First-principles data

Crystal & Symmetry & System & Theory & ²⁷Al quadrupolar coupling constant [MHz] & ∫(ρ↑ − ρ↓) dV over the atom's Voronoi cell [electrons] \\
\hline
alpha-aluminium oxide & R-3c & pair made of a vacant Al site and Ge incorporated on the Al sublattice (Va_{Al}–Ge_{Al}), charge -1, spin 1/2, about C1 symmetry, nucleus: Al with 6 O at 1.83 to 1.96 Å, 1.87 Å from the atom with the most spin & r²SCAN on HSE06 geometries & -1.69 & -0.007 \\